First-principles data

compound & case & theory & remark & log10 of the uptake rate ratio of Mo(110) to SiO₂ at 150 °C & log10 of the uptake rate ratio of Mo(110) to SiO₂ at 250 °C & log10 of the uptake rate ratio of Mo(110) to SiO₂ at 350 °C \\
\hline
clean Mo(110) vs. amorphous SiO₂ with 4.1 OH/nm² & initial uptake of HfCl4 after the inhibitor ethanol (100 Pa; a full layer wherever it stays), 10 Pa precursor partial pressure & transition-state theory on optB88-vdW//r2SCAN+rVV10 (no better than guessing on published processes) & r2SCAN+rVV10 missed its lab check on sticking probabilities; first steps on ideal surfaces, not a film's selectivity; one patch of a glass that a learned potential made; the slab has a lower form; this approach missed its lab check on selectivity; uptake on Mo(110) is rough & -11.2 & -9.9 & -9.1 \\